Calculated properties

TaSe4 (P4/mcc, tetragonal)
functional: r2SCAN+rVV10
net magnetic moment μ: 0.00 μB per atom

AgCuHgSnSe4 (I-4, tetragonal)
functional: r2SCAN+rVV10
bulk modulus B: 58 GPa